Calculated properties

| Formula | Symmetry | System | Theory | Remark | Result |
|---|---|---|---|---|---|
| rhombohedral In6 O12 W1 | R-3 | (10-10) in-plane biaxial strain of +0.8% | DFT (PBEsol) | - | electron effective mass 0.24 mₑ |
| rhombohedral S1 Sn5 Te4 | R-3m | under an applied pressure of 2 GPa | N12 | - | atomic volume 28.5 Å³ per atom |
| monoclinic Cu2 Ga1 Mn1 Se4 | C2 | - | CHGNet 0.3.0 (machine-learned potential) | - | energy relative to the I-42m ordering 0.208 meV/atom |
| octafluoronaphthalene (C10F8) | - | under an applied pressure of 1 GPa | r2SCAN+D3(BJ) | doubtful: two programs disagree under rVV10 | a 8.609 angstrom; cell parameter along the c axis 8.403 angstrom; volume change -7.038 % |